DFT results

We ran r2SCAN+rVV10 on the Co2 Ga4 Ge1 Zn1(111) surface (space group Cmm2, No. 35) (spin-restricted) (remark: perhaps lowered by a distortion) and found that its γ_surf is 1.3 J m-2.

When Ge9Te2 (space group P-4m2) is calculated with r2SCAN+rVV10, the density ρ is 5.38 g/cm³, the ΔE vs. competing phases is 38 meV/atom, the cohesive energy (E_coh) is 3.76 eV/atom and the N(E_F) is 0.08 per eV per atom.

When Al2 Cu1 N4 P1 (space group Pmn2₁, No. 31) is calculated with r²SCAN, the ΔE_f is -1.0 eV/atom.

When O8 Sr5 Y2 (space group Cmcm, No. 63) is calculated with r2SCAN+rVV10, the total magnetic moment per atom is 0.0 μB per atom.

When Al3 P2 Sb1 (space group Cc, No. 9) is calculated with r2SCAN+rVV10, the density ρ is 3.19 g/cm³, the ΔE vs. competing phases is 41 meV/atom and the cohesive energy (E_coh) is 4.05 eV/atom.

When B14 Cd1 Sb1 Ti8 (space group P3m1, No. 156) is calculated with r²SCAN, the bulk modulus K is 188 GPa.

When Ga6 Re5 Si6 W1 (space group Pmm2, No. 25) is calculated with r²SCAN, the ΔE_f is -0.3 eV/atom.

We ran PBEsol on Ca2 Ni1 Si3 (space group Fddd, No. 70) and found that its total magnetic moment per atom is 0.0 μB per atom.